Simulation summary

Compound  Symmetry  Case  Theory  Remark  Result
atomic carbon incorporated interstitially in tetragonal WSi2 just below its Si-terminated (112) facet  -  1.2 C atoms/nm², most stable site 2.15 to 4.3 Å deep  RPBE on rescaled rev-vdW-DF2 geometries  the same calculation in rev-vdW-DF2 missed its lab check on pure metals; a host atom moved far off its site  ΔE_abs of C vs. gas-phase CH4 − 2 H2 (negative = exothermic) 4.56 eV; energy relative to adsorbed C 2.12 eV
gas-phase dissociative ionization e⁻ + MeCp → C5H4 (SMILES [C]1C=CC=C1) + CH3⁺ + 2 e⁻  -  parent molecule: methylcyclopentadienyl radical  CCSD(T)//ωB97X-D3(BJ)  not checked against measurements  thermochemical onset at 0 K 14.27 eV
polar orthorhombic (Pca21) Hf0.5Zr0.5O2 with Te on 3.12% of the cation sites  -  stress-free, one quasi-random Zr16Hf15TeO64 cell, uniform polarization reversal through the tetragonal structure  r²SCAN+rVV10  this method missed its lab check; real films switch at far lower fields  intrinsic Ec from the steepest slope of the path (forward) 18.1 MV/cm; Ec,int from the path's maximum slope, backward direction 17.6 MV/cm
gaseous TaCl3(OtBu)⁺  -  singlet, cation of: (tert-butoxo)trichlorotantalum  ωB97X-D3(BJ)  -  Ta–Cl distance (center to ligand) 2.228 Å; Ta–O separation 1.769 Å; chlorine–tantalum–chlorine angle 111 deg; angle Cl-Ta-O 108 deg
W  Im-3m  in tension along [100], other stresses relaxed  RPBE  -  true tensile stress at 1% strain 3.95 GPa; true tensile stress at 2.5% strain 9.30 GPa; true tensile stress at 5% strain 16.7 GPa; true tensile stress at 7.5% strain 22.4 GPa; true tensile stress at 10% strain 25.9 GPa; true tensile stress at 12.5% strain 27.0 GPa
gas-phase reaction of RhCl(PF3)2 with CH4 giving the oxidative-addition product RhH(CH3)Cl(PF3)2  -  -  transition-state theory with Eckart tunneling on PW6B95-D3(BJ)//ωB97X-D3(BJ)  the same calculation in ωB97M-V missed its lab check on rates; part of the path wasn't followed, so the barrier may be higher; may be far slower at low pressure  common logarithm of the high-pressure limiting rate coefficient in cm³ molecule⁻¹ s⁻¹ at 100 °C -22.4; common logarithm of the high-pressure limiting rate coefficient in cm³ molecule⁻¹ s⁻¹ at 200 °C -20.4; common logarithm of the high-pressure limiting rate coefficient in cm³ molecule⁻¹ s⁻¹ at 300 °C -19.1; common logarithm of the high-pressure limiting rate coefficient in cm³ molecule⁻¹ s⁻¹ at 400 °C -18.1
bare Cu(111) slab  -  reaction TiBr4 → TiBr3* + Br*, 0.88 nm² cell  optB88-vdW//r²SCAN+rVV10  r2SCAN+rVV10 missed its lab check on barriers; a lower path may exist; a structure isn't fully relaxed  activation energy from the adsorbed state 0.13 eV; ETS − E(separated reactants) -1.21 eV
a-InGaZnO4 (low density, 5.53 g/cc)  -  O atom (neighbours Ga at 1.83 Å (which has 4 O), Zn at 2.05 Å (5 O), Zn at 2.20 Å (5 O), In at 2.27 Å (6 O); 3.55 Å from the defect) at an O vacancy (charge +2; the missing O was bonded to 1 In, 2 Ga and 1 Zn; nearest metals In at 2.4 Å, Ga at 2.5 Å, Zn at 2.5 Å, Ga at 2.7 Å and Ga at 3.3 Å), 1 eV broadening, energy scale calibrated to ZnO's measured peak  LAK with a full core hole on r²SCAN geometries  such values missed their lab check; a learned potential made the glass  photon energy at which the O K-edge absorption cross section first reaches 0.25 Mb 531.49 eV; O K-edge absorption centroid position in the 528–548 eV window 538.62 eV; O K-edge XANES peak energy (peak 1 of 5) 533.6 eV; O K-edge photoabsorption peak location (no. 2 of 5) 536.5 eV; O K-edge absorption peak energy (3rd of 5 peaks) 538.7 eV; O K-edge XANES peak energy (peak 4 of 5) 541.1 eV
alpha-quartz SiO2  P3_221  P interstitial (P_{i}), in the lowest form on its migration path  HSE06 hybrid DFT  a rival form or path lies close; not checked against measurements  relaxation volume for q = -1, EF at the VBM 40.3 Å3; relaxation volume in charge state -1 with the Fermi level at the conduction band minimum 23.5 Å3
(Ta, N) co-doped rutile TiO2 with 1 Ta replacing Ti and 1 N replacing O in 8 formula units  -  lowest arrangement found, stress-free, space group Cm, the ideal rutile cell's axes a ≤ b, single domain at 0 K and fixed strain  DFT-LDA  the same calculation in r2SCAN+rVV10 missed its lab check; undoped rutile TiO2 comes out much too soft  secant permittivity along c between ±1 MV/cm 149; induced dipole moment per unit volume at 1 MV/cm along +c or −c, whichever is dielectrically stiffer 12.27 μC cm⁻²; electrostatic energy density stored under a c-axis field of 1 MV/cm in the stiffer sense 5.83 J/cm³; ΔPc at 1 MV/cm (E ∥ c, softer sense) 14.02 μC cm⁻²; Wst at 1 MV/cm (field along the softer of ±c) 6.84 J/cm³
amorphous Si3N4 surface with 4.3 NH2 nm⁻² and 4.3 NH nm⁻²  -  reaction RuO4 → RuO4* (in which the surface's Si-N bond parts) at a full inhibitor layer of 1,2,4-triazole (bound by triazole + NH2* → C2H2N3* + NH3; 3.4 per nm²), less one molecule per cell,, 1.16 nm² cell, gas at 10 Pa  transition-state theory on optB88-vdW//r²SCAN+rVV10  not checked against measurements; from a constrained structure, not a true saddle; its edge-sharing tetrahedra may be unusually reactive; one patch of a glass that a learned potential made; the final products' energy is unknown; the slab has a lower form; with estimated vibrations  log10 of the site-normalised net rate (s⁻¹) at 150 °C, parallel reactions not considered -33.8; log10 of the site-normalised net rate (s⁻¹) at 250 °C, parallel reactions not considered -27.2; log10 of the site-normalised net rate (s⁻¹) at 350 °C, parallel reactions not considered -22.6
aqueous reaction in which water, with the aid of HF, breaks the Si-F bond on post-halogen-etch silicon (modeled as the cluster Si(SiH3)3-F)  -  3 further explicit waters, etchant at 1 mol/L, associative path  PBE0-D3(BJ)/SMD//B3LYP-D4  this method missed its lab check  ΔG‡ at 25 °C (maximum rise in G from the reactants or any prior minimum) 72.1 kJ/mol; log₁₀(k_TST/s⁻¹) per bond (25 °C, [etchant] = 1 M) 0.2
Ru substituting for one Ni atom 4.0 Å beneath the (111) surface of ferromagnetic Ni  -  -  BEEF-vdW on rescaled rev-vdW-DF2 geometries  the same calculation in rev-vdW-DF2 missed its lab check on pure metals  Ru-for-Ni substitutional energy E_subst (reference states: pure solid Ru, pure ferromagnetic solid Ni) 0.45 eV
C dangling bond back-bonded to three Si atoms near the SiO2/4H-SiC(11-20) interface  -  0.8 Å into the 4H-SiC from interface 1, total charge 0, reaction: C• + H2 → C-H + H  RPBE + transition-state theory with a kT/h prefactor  one path at one site in one model; the same calculation in HSE06 missed its lab check  log10(k_forward [s⁻¹]), ZPE included, at 125 °C 10.5; log10(k_forward [s⁻¹]), ZPE included, at 400 °C 11.7; zero-point-corrected log10 of the reverse reaction rate in s⁻¹ at 125 °C 9.3; zero-point-corrected log10 of the reverse reaction rate in s⁻¹ at 400 °C 11.0
gaseous Co(CO)  -  name: carbonylcobalt  binary-encounter-Bethe (BEB) theory on Hartree-Fock orbitals with an ωB97M-V threshold  not checked against measurements; Hartree-Fock's electronic state may differ from DFT's; spin-contaminated  total electron impact ionisation cross-section at 50 eV 5.53 Å²; total electron impact ionisation cross-section at 70 eV 5.90 Å²; total electron impact ionisation cross-section at 100 eV 5.94 Å²; total electron impact ionisation cross-section at 200 eV 5.20 Å²; total electron impact ionisation cross-section at 500 eV 3.45 Å²; total electron impact ionisation cross-section at 1000 eV 2.22 Å²
amorphous In-Ga oxide (In:Ga = 1:1)  -  metal with a share of the trapped electrons at an O vacancy (charge 0)  LAK on r²SCAN geometries  such values missed their lab check, which had only other elements; a learned potential made the glass; some sites may ionize in a larger cell; some sites aren't minima in HSE06; some sites include a lasting rearrangement of the glass  average absolute ¹¹⁵In quadrupole coupling constant C_Q over 17 sites occupied by In 295 MHz; unsigned quadrupolar coupling C_Q of the ¹¹⁵In nucleus, lowest value among 17 sites where the species is In 166 MHz; largest absolute ¹¹⁵In quadrupole coupling constant C_Q among 17 sites where the atom is In 422 MHz; ¹¹⁵In C_Q magnitude std. dev. (1σ, 17 In sites) 67 MHz; mean absolute nuclear quadrupole coupling constant C_Q of indium-115 across the 12 sites with 4 bonded oxygen neighbours 293 MHz; mean absolute nuclear quadrupole coupling constant C_Q of indium-115 across the 3 sites with 5 bonded oxygen neighbours 276 MHz
reaction Mo(C6H6)2* → Mo(cyclo[CCHCHCHCHCH])(C6H6)* + H* on Mo(110) precovered with 9.1 NH per nm²  -  1.75 nm² cell  harmonic transition-state theory on optB88-vdW//rev-vdW-DF2  the same calculation in rev-vdW-DF2 missed its lab check on clean surfaces' barriers; the barrier may be too high, as the path starts above the reactants' lowest state; the layer rearranges into a higher form than its reference, and a lower one may exist; any barrier to entering the layer is left out; may be too fast, as any rise to the separated fragments isn't counted  log₁₀ of the reaction probability per gas-surface collision at 300 °C, without blocking by the layer -0.1
one Mo atom on free-standing pristine monolayer 1H-WS2  -  at the transition state for passing through  r²SCAN+rVV10  -  E_def of the sheet 8.72 eV
amorphous In-Zn oxide (In:Zn = 1:5)  -  O atom (bonded to 1 In and 3 Zn; 2.89 Å from the defect) at interstitial H (charge -1; as a hydroxyl; nearest metals Zn at 2.3 Å, Zn at 2.3 Å, Zn at 2.6 Å, Zn at 2.7 Å and Zn at 2.9 Å)  LAK on r²SCAN geometries  such values missed their lab check; a learned potential made the glass; it may ionize in a larger cell; metals trap two of the electrons, and in HSE06 such forms are almost never as stable as charge +1; the sign means little, as η is near 1  oxygen-17 quadrupolar coupling C_Q 1.27 MHz
gas-phase dissociation Co(CO)(NO)(CNMe) → Co(CO)(CNMe) + NO  -  CNMe: methyl isocyanide  PBE0-D3(BJ)//ωB97X-D3(BJ)  not checked against measurements; the double hybrid and the other functionals disagree  energy required to break the bond at T = 0 K 1.79 eV
bare CoSi2(111), ending in a Si-Co-Si trilayer  -  O atom (bonded to 2 O) of intact adsorbed O3, coverage 0.91 per nm²  r²SCAN on r²SCAN+rVV10 geometries  at best metastable, as a reacted form is lower  ground-state Bader charge of O -0.05 e; Bader charge of O with the core hole (hole charge included) -0.12 e; ΔN_Bader of the adsorbate (core-hole state minus ground state, overestimates charge transfer) 1.00
Cl-terminated Si(100)-(2×1) (initially one Cl per dimer atom) with 3.4 Cl atoms per nm² replaced by F  -  recoil ejection of F from the surface, kick along the outward normal to the F atom, which has 1 F-Si bond to the surface and lies 0.42 Å below the highest atom, 1.18 nm² cell at 0 K  r²SCAN molecular dynamics  not checked against measurements  residual outward Ek of escaped F (est., E_recoil = 6.889 eV) 0.22 eV; residual outward Ek of escaped F (est., E_recoil = 8.351 eV) 1.94 eV
gas-phase reaction LiCp + H2O → Li(OH) + CpH  -  -  transition-state theory on ωB97M-V//PBE0-D3(BJ)  not checked against measurements; the saddle lies below the separated products; the barrier from the reactants' complex may be much higher  log10 of the pseudo-first-order rate constant in s⁻¹ at 100 Pa of co-reactant and 200 °C -1.1; log10 of the pseudo-first-order rate constant in s⁻¹ at 100 Pa of co-reactant and 300 °C 0.2; log10 of the pseudo-first-order rate constant in s⁻¹ at 100 Pa of co-reactant and 400 °C 0.8
fragmentation of adsorbed CH3NH into CH3 and NH adspecies on Al-terminated RuAl(100)  -  -  optB88-vdW//rev-vdW-DF2  not checked against measurements  reaction energy E_rxn, non-interacting separate adsorbates -0.06 eV
fragmentation of adsorbed Mo(OH)Cl4 into MoCl4 and OH adspecies on Si-terminated Mo3Si(110)  -  -  RPBE//rev-vdW-DF2  -  ETS − EIS, with the adsorbed reactant as initial state 0.23 eV
gas-phase dissociative electron attachment e⁻ + TaCl4(OEt) → TaCl4 + OEt⁻  -  -  PBE0-D3(BJ)//ωB97X-D3(BJ)  not checked against measurements  thermochemical onset at 0 K 2.48 eV
cubic GaSb (gallium antimonide)  F-43m  undissociated screw dislocation, Burgers vector 1/2⟨110⟩, line along ⟨110⟩, core structure: shuffle set, in the middle of a six-membered ring, dipole array with cores 21 Å apart  r2SCAN meta-GGA  the same calculation in HSE06 missed its lab check  E_HOMO − E_VBM(bulk), with bulk Eg = 0.42 eV 0.09 eV; lowest unoccupied level relative to the bulk VBM (bulk band gap 0.42 eV) 0.28 eV
4H-SiC  -  defect pair of the F interstitial and the F interstitial (F_{i}–F_{i}), 4H polytype, charge -1, spin 1/2, about Cs symmetry, nucleus: Si with 4 C at 1.81 to 1.90 Å, 1.81 Å from the atom with the most spin, mean of 2 alike  r²SCAN on HSE06 geometries  this charge is never the stable one; the isotropic part lacks core polarization  isotropic hyperfine interaction with the ²⁹Si nucleus 25.9 MHz; silicon-29 dipolar hyperfine coupling constant (A∥ − A_iso)/2 0.88 MHz
monoclinic HfO2  P21/c  vacancy of O, on the O site with 3 Hf neighbours at a mean 2.08 Å, net spin 1 μB at charge +1 and 0 μB at charge 0, in a metastable form at charge 0  DD-r²SCAN  such barriers missed their lab check, and real ones can be far lower  classical thermal barrier for electron capture from the 1D configuration-coordinate model, starting charge state +1 0.26 eV; Marcus electron-capture barrier, q = +1 0.19 eV
A-type La2O3  -  Al incorporated on the La sublattice (AlLa), net spin 1 μB at charge +1 and 0 μB at charge 0  HISS  such values missed their lab check  Franck–Condon energy EFC in final charge state +1, from the ground-state geometry of initial charge state 0 1.16 eV; S (q = +1, from the q = 0 geometry) 42; effective vibrational quantum ħΩ at charge +1 along the generalized coordinate Q between charge states +1 and 0 23 meV; Franck–Condon energy EFC in final charge state 0, from the ground-state geometry of initial charge state +1 1.27 eV; S (q = 0, from the q = +1 geometry) 42; effective vibrational quantum ħΩ at charge 0 along the generalized coordinate Q between charge states +1 and 0 26 meV
*NbCl5 + *SiCl3 → *NbCl4 + *SiCl4 on Si-terminated NbSi2(10-12)  -  -  rev-vdW-DF2  the surface itself rearranges; a much lower path may exist; further bonds break past the saddle  Nb–Cl distance in the transition state, breaking bond 2.64 Å; r(Cl···Si) of the newly forming bond in the transition structure 2.70 Å; imaginary frequency of the transition state (magnitude, rigid slab) 143 cm⁻¹; transition-state net Bader charge of the adsorbate -1.70 e; ΔZPE‡ (forward) -0.02 eV
interstitial O in a stack of monoclinic HfO2(010) between TiN(001) electrodes  -  4.1 Å from the electrode's outer plane at interface 1, in the monoclinic HfO2, 9.4×10¹³ per cm²  HSE06 hybrid DFT  one site in one model; includes another atom's leaving its site; includes a wider rearrangement of the stack; only its sign was checked against measurements  electron injection barrier shift (positive = EWF increase) 0.71 eV